Computed values

According to RPBE, Al₄Cu₃Co(104) surface (space group P4/mmm) has a RPBE ΔE_ads(*N) of 0.25 eV.
According to r2SCAN, Ga₂Co₃Zr(101̄4) surface (space group P3̄m1) has an adsorption energy of intact H₂O (r²SCAN) of -0.96 eV.